Computed values

## BH3/Pt(111)
rev-vdW-DF2 results
ΔE_ZPE upon adsorption: -0.02 eV
Bader charge on the adsorbate (net): 0.18 e
ΔΦ (after minus before adsorption) at one adsorbate per 1.29 nm²: -0.27 eV
highest-frequency harmonic mode of the adsorbate: 1781 cm^-1

## CH3CH2CH3 adsorbed on Al/Cu-terminated η2-CuAl(001) (axes b < c < a)
rev-vdW-DF2 results
ΔE_ZPE upon adsorption: 0 eV
Bader charge on the adsorbate (net): -0.07 e
ΔΦ (after minus before adsorption) at one adsorbate per 1.23 nm²: -0.14 eV
highest-frequency harmonic mode of the adsorbate: 2996 cm^-1